DFT results

1. Si(NH2)(OH)2-NH2 + N(CH3)4⁺/OH⁻ reaction in water (Si–N cleavage, silicon nitride cluster model), associative mechanism, 3 additional explicit waters, preformed etchant complex at 1 mol/L: ωB97M-V/C-PCM//B3LYP-D4 (remark: this method missed its lab check; in ωB97M-V/SMD it lies below a neighboring minimum, so is no barrier from that side) G(TS3, Si-N breaking + H transfer) − G(separated reactants) at 25 °C 0.7 kJ/mol
2. aqueous cleavage of the Si-Si bond of Si(OH)3-Si(OH)3 (a cluster model of silicon) by F⁻, associative pathway, 3 additional explicit waters, etchant concentration 1 mol/L: LC-ωPBE-D3(BJ)/SMD//B3LYP-D4 (remark: this method missed its lab check; in ωB97M-V/SMD it lies below a neighboring minimum, so is no barrier from that side) TS3 free energy referenced to the free reactants (H transfer, 25 °C) 58.3 kJ/mol
3. aqueous-phase Mo–O bond scission by HF + H3O⁺ in the MoO3 model cluster MoO2(OH)-OMoO2OH, 3 additional explicit water molecules, 1 M preassociated etchant, incoming ligand binds to the metal first: PBE0-D3(BJ)/SMD//B3LYP-D4 (remark: this method missed its lab check; no saddle was found, so a constrained structure stands in for it; includes the metal's uptake of water; the metal may hold too few waters; forms with a further bridge, which can be much lower, were left out) Gibbs energy ΔG of the Mo–O bond-breaking transition state TS3 at 25 °C referenced to infinitely separated reactants 38.4 kJ/mol
4. the aqueous cleavage of the Si-N bond of Si(NHSiH3)2(NH2)-NHSiH3 (a cluster model of silicon nitride) by acid hydrolysis with H3O⁺, 3 further explicit waters, etchant at 1 mol/L, associative path: r2SCAN-D4/SMD//B3LYP-D4 (remark: this method missed its lab check; in ωB97M-V/SMD it lies below a neighboring minimum, so is no barrier from that side) TS3 Gibbs energy vs. free reactants (2 H transfers, 25 °C) 2.1 kJ/mol
5. Si-Si bond cleavage in Si(OH)3-SiH2PH2 by HF2⁻ in aqueous solution (P-doped Si cluster model), associative pathway, 3 additional explicit waters, etchant concentration 1 mol/L: r2SCAN-D4/SMD//B3LYP-D4 (remark: this method missed its lab check; in ωB97M-V/SMD it lies below a neighboring minimum, so is no barrier from that side) TS3 free energy referenced to the free reactants (H transfer, 25 °C) 13.0 kJ/mol
6. the aqueous cleavage of the Si-O bond of SiF3-OSi(OH)3 (a cluster model of SiO2) by HF, 4 further explicit waters, etchant at 1 mol/L, associative path: ωB97M-V/SMD//B3LYP-D4 (remark: this method missed its lab check; in ωB97M-V/SMD it lies below a neighboring minimum, so is no barrier from that side) TS3 free energy referenced to the free reactants (H transfer, 25 °C) -6.5 kJ/mol